Simulation summary

When Ti2CO (R-3m) is calculated with r²SCAN+rVV10, the formation energy is -1.90 eV per atom.

We ran DFT (r2SCAN) on monoclinic Na2TeO3 (sodium tellurite) (Cc) and found that its bulk modulus is 36 GPa.